Simulation summary

compound & space group & system & theory & remark & result \\
\hline
BaGdO$_2$ (barium gadolinium oxide) & R$\bar{3}$m & - & PBEsol & - & magnetic moment 1.71 μB per atom \\
CaPtAl & Pnma & (100) surface, 10.6 Å film & HSE06 & doubtful & density of states within about 0.2 eV of the Fermi energy 0.477 states/eV per atom \\
Zr$_5$AlSb$_3$ (zirconium aluminum antimonide) & P6$_3$/mcm & Sn$_\text{Al}$, 1 of 4 replaced & MACE-MPA-0 (machine-learned potential) & - & substitution energy E$_{sub}$ 0.20 eV \\
Ni$_5$Si (nickel silicide) & Cmmm & - & PBEsol & - & mean atomic volume 10.4 A^3/atom \\
Y$_3$BiO$_6$ (yttrium bismuth oxide) & R$\bar{3}$ & La$_\text{Y}$, 1 of 12 replaced & HSE06 & - & substitution energy E$_{sub}$ 0.47 eV \\
Al$_3$InP$_3$As & Cm & - & LDA & - & computed widest gap in the density of states around E$_F$ 1.446 eV; computed energy gap between occupied and unoccupied states 1.446 eV \\
Fr$_2$MgF$_4$ (francium magnesium fluoride) & I4/mmm & (100)-oriented surface, 6.3 Å thick & PBEsol & - & ionisation energy 5.57 eV \\
Hf3Ir3Co3AlIn2 & Imm2 & - & vdW-DF2 & doubtful: it includes the strain energy of another functional's geometry & formation enthalpy -0.50 eV atom⁻¹ \\